Calculated properties

At the r2SCAN+rVV10 level, monoclinic Si6O7Cl10 (space group P21/m) shows an electron effective mass m* along a direction tilted 10° from the reciprocal axis a* of 0.47 m_0, a conduction-band effective mass along b of 0.54 m_0 and an electron effective mass along a direction 10° from [001] of 0.63 m_0. At the DFT-r2SCAN level, DyNiGa (space group Pnma) shows a stiffness matrix element C44 of 41.4 GPa, a stiffness matrix element C55 of 11.9 GPa and a stiffness matrix element C66 of 29.0 GPa. According to DFT-r2SCAN, Ni8ZnGe2 (space group Immm) has a reflectance at 450 nm of 50 %, a reflectance at 550 nm of 61 %, a reflectance at 633 nm of 66 % and a reflectance at 650 nm of 67 %. At the DFT-HSE06 level, monoclinic RbWBr6 (space group C2/c) shows a calculated min. direct gap of 1.01 eV.